| formula | symmetry | case | functional | result |
|---|---|---|---|---|
| Br3Cd2Cl3 | C2 | - | PBEsol | average volume per atom 35 Å³/atom |
| magnesium cadmium oxide MgCd3O4 | P-43m | +1.5% uniaxial strain parallel to [110] | HSE12 | calculated direct band gap 2.229 eV; E(ε) − E(0) 0.779 meV/atom; applied uniaxial stress (σ > 0 for tension) 1.104 GPa |
| MgPb2I6 | C2/m | - | LDA | formation energy per atom -1.1 eV per atom |
| Al3BPSb3 | R3m | - | PET-MAD-S 1.6 (machine-learned potential) | polycrystalline shear modulus in the Voigt-Reuss-Hill approximation 18.91 GPa; VRH Young's modulus 51.24 GPa; elastic stiffness coefficient c11 70.50 GPa; elastic stiffness coefficient c12 55.04 GPa; elastic stiffness coefficient c13 36.77 GPa; elastic stiffness coefficient c33 141.1 GPa |